Computed values

Crystal	Symmetry	Case	Theory	Remark	Result
YRh2As2 (100) surface	P4/nmm, No. 129	6.2 Å thin film	PBEsol	-	work function 4.24 eV
CaCu2O3	Pmmn	(100) surface, 8.1 Å film	HSE06	doubtful: this k-mesh is coarse for a metal	electron affinity 3.87 eV